MACE-MPA-0+D3(BJ) (machine-learned potential) run on ordered InAl0.5Ga0.5S3 (Cm) finished: G_VRH = 26.14 GPa, E_VRH = 68.56 GPa, Voigt-Reuss-Hill Poisson ratio ν_VRH = 0.311, longitudinal sound velocity vl (polycrystalline) = 4.793 km/s, S-wave velocity of the polycrystalline material = 2.509 km/s, θD from elastic constants = 304.1 K
PET-OMAD-S+D3(BJ) (machine-learned potential) run on YSc2InN4 (I-4m2) finished: G_VRH = 125.9 GPa, E_VRH = 308.4 GPa, elastic tensor component C11 = 354.2 GPa, elastic tensor component C12 = 94.83 GPa, elastic tensor component C13 = 105.5 GPa, elastic tensor component C33 = 361.0 GPa
MACE-MPA-0 (machine-learned potential) run on cubic perovskite lead metastannate finished: G_VRH = 76.28 GPa, E_VRH = 195.4 GPa, elastic tensor component C11 = 258.2 GPa, elastic tensor component C12 = 93.35 GPa, elastic tensor component C44 = 72.43 GPa, Voigt-Reuss-Hill Poisson ratio ν_VRH = 0.281
PET-MAD-S 1.6 (machine-learned potential) run on TiRu2Cu (P4/mmm) finished: G_VRH = 56.57 GPa, E_VRH = 154.5 GPa, elastic tensor component C11 = 249.8 GPa, elastic tensor component C12 = 157.1 GPa, elastic tensor component C13 = 166.3 GPa, elastic tensor component C33 = 243.8 GPa